DFT results

Q: What does PBEsol give for Ge migration in bulk fcc Ir (remark: the same calculation in r2SCAN missed its lab check)?
A: The activation enthalpy of diffusion, including any defect formation enthalpy is 3.87 eV.

Task: estimate the ωB97M-V/C-PCM//B3LYP-D4 result for the aqueous cleavage of the Si-H bond of Si-H at a corner of a ten-atom cage cut from silicon and capped with H, as on a (111) face (a cluster model of silicon) by acid hydrolysis with H3O⁺ (direct reaction in 1 M etchant without forming an adduct, 3 extra explicit solvent waters) (remark: this method missed its lab check; the change with temperature is unreliable; probably too high, as the hydronium must stay beside the bond).
Answer: common logarithm of the transition-state theory (TST) rate per bond per second in 1 molar etchant at 80 °C -17.9 and common logarithm of the transition-state theory (TST) rate per bond per second in 1 molar etchant at 160 °C -14.1